DFT results

rev-vdW-DF2//r2SCAN+rVV10 run on beta-Si₃N₄ (0001) surface bearing 6.0 NH₂ and 6.0 NH per nm², etch step (*N)2(*NH)SiF + HF(g) + H2O(g) → (*N)(*NH)SiF2 + *NH + H2O(g) (HF breaking the Si-N back bond (to *N), with H2O as the proton's relay), surface unit cell of 1.50 nm² (remark: not checked against measurements; a better way to the gas may need less) finished: desorption energy (E_des) of the gas-phase product = 0.44 eV